Computed values

- CaHf5Pd in P4/nmm: r2SCAN formation energy from the elements -0.12 eV per atom
- CuCdO2 in Cmme: r2SCAN+U formation energy from the elements -1.01 eV per atom
- Na7AgPd4Te8 in Cm: r2SCAN+rVV10 formation energy from the elements -0.70 eV per atom
- Mo5Se8 in R3m: r2SCAN+rVV10 formation energy from the elements -0.41 eV per atom
- IrCu2Ag in P4/nmm: r2SCAN formation energy from the elements 0.03 eV per atom
- Mn3FeTiN4 in Cmm2: r2SCAN formation energy from the elements -0.54 eV per atom
- Mg3Fe13V8O32 in C2/m: r2SCAN formation energy from the elements -2.16 eV per atom
- Cs2SiP2 in Ibam: r2SCAN formation energy from the elements -0.62 eV per atom